crystal & symmetry & case & theory & result \\
\hline
Ba3Ga2Ge4O14 & P321 & at 300 K & DFT (r2SCAN) & lattice thermal conductivity (a) 3.7 W/(m K); lattice thermal conductivity (b) 3.7 W/(m K); lattice thermal conductivity (c) 4.9 W/(m K) \\
monoclinic MnCr2S4 & C2/m & T = 600 K & DFT (r2SCAN) & lattice thermal conductivity (a) 1.9 W/(m K); lattice thermal conductivity (b) 4.0 W/(m K); lattice thermal conductivity (c) 2.6 W/(m K) \\
tetragonal BaAl2S4 & I422 & T = 600 K & r²SCAN+rVV10 & lattice thermal conductivity 2.4 W/(m K); isotopically pure lattice thermal conductivity 2.5 W/(m K); lattice thermal conductivity in 100 nm grains 2.1 W/(m K); lattice thermal diffusivity 1.5 mm²/s; isochoric heat capacity 1.58 MJ/(m³ K); heat capacity weighted anharmonic linewidth percent of frequency 3.4 \\
monoclinic Sr2PrSbO6 & P21/c & T = 300 K & DFT (r2SCAN) & lattice thermal conductivity (a) 2.4 W/(m K); lattice thermal conductivity (b) 2.4 W/(m K); lattice thermal conductivity (c) 2.3 W/(m K) \\
MgHgS2 & Cm & at 300 K & DFT (r2SCAN) & lattice thermal conductivity 1.5 W/(m K); isotopically pure lattice thermal conductivity 1.5 W/(m K); lattice thermal conductivity in 100 nm grains 1.2 W/(m K); lattice thermal diffusivity 0.94 mm²/s; isochoric heat capacity 1.55 MJ/(m³ K); heat capacity weighted anharmonic linewidth percent of frequency 4.0 \\
orthorhombic Cu2ZnSiSe2S2 & Fmm2 & T = 300 K & DFT (r2SCAN) & lattice thermal conductivity 6.0 W/(m K); isotopically pure lattice thermal conductivity 6.1 W/(m K); lattice thermal conductivity in 100 nm grains 2.6 W/(m K); lattice thermal diffusivity 3.1 mm²/s; isochoric heat capacity 1.93 MJ/(m³ K); heat capacity weighted anharmonic linewidth percent of frequency 2.3 \\
monoclinic Cr(SO4)F & C2/c & T = 300 K & r²SCAN+U & lattice thermal conductivity 6.1 W/(m K); isotopically pure lattice thermal conductivity 6.1 W/(m K); lattice thermal conductivity in 100 nm grains 4.3 W/(m K); lattice thermal diffusivity 2.6 mm²/s; isochoric heat capacity 2.37 MJ/(m³ K); heat capacity weighted anharmonic linewidth percent of frequency 2.3 \\
orthorhombic MgPd3O6 & Cmmm & T = 300 K & DFT (r2SCAN) & lattice thermal conductivity (a) 27 W/(m K); lattice thermal conductivity (b) 20 W/(m K); lattice thermal conductivity (c) 32 W/(m K) \\
trigonal FeAlTeO6 & P-31c & T = 600 K & r²SCAN+U & lattice thermal conductivity (a) 5.8 W/(m K); lattice thermal conductivity (b) 5.8 W/(m K); lattice thermal conductivity (c) 5.3 W/(m K) \\
hexagonal La3AlVS7 & P63 & T = 600 K & DFT (r2SCAN) & lattice thermal conductivity (a) 1.0 W/(m K); lattice thermal conductivity (b) 1.0 W/(m K); lattice thermal conductivity (c) 1.6 W/(m K) \\
monoclinic La2OS2 & P21/c & T = 300 K & DFT (r2SCAN) & lattice thermal conductivity 3.3 W/(m K); isotopically pure lattice thermal conductivity 3.3 W/(m K); lattice thermal conductivity in 100 nm grains 2.2 W/(m K); lattice thermal diffusivity 2.0 mm²/s; isochoric heat capacity 1.66 MJ/(m³ K); heat capacity weighted anharmonic linewidth percent of frequency 2.0 \\
monoclinic Ta2VO6 & C2/m & T = 300 K & r²SCAN+U & lattice thermal conductivity 5.3 W/(m K); isotopically pure lattice thermal conductivity 5.3 W/(m K); lattice thermal conductivity in 100 nm grains 3.7 W/(m K); lattice thermal diffusivity 2.1 mm²/s; isochoric heat capacity 2.50 MJ/(m³ K); heat capacity weighted anharmonic linewidth percent of frequency 3.1 \\